Simulation summary

A Mo-for-Zr substitution in Hf₃ZrN₂ in P-3m1 (on 1 of 6 sublattice sites) was studied in r2SCAN+SOC (remark: doubtful: it includes the strain energy of another functional's geometry), where its ΔE_sub equals 1.47 eV. CeRuSi₃ in I4mm was studied in r2SCAN, where its atomic volume equals 17.3 Å^3/atom. Within PBEsol, a (100)-cut slab of CuGa₂AsTe₂ (film thickness ~10 Å, plane indexed on the ordered lattice, P replacing the outermost As atoms) is found to have an ionization energy of 4.19 eV. IrTe₆I₃ in R-3c was studied in TPSSh, where its calculated widest band gap in the vicinity of the Fermi level equals 1.486 eV and its calculated E_gap (HOMO-LUMO) equals 1.486 eV.